DFT results

tetragonal MoGe₂ ((001)-plane biaxial strain: -0.5%) was studied in CHGNet 0.3.0 (machine-learned potential), where its strain energy per atom equals 0.487 meV atom⁻¹ and its average in-plane stress (tensile positive) equals -0.946 GPa.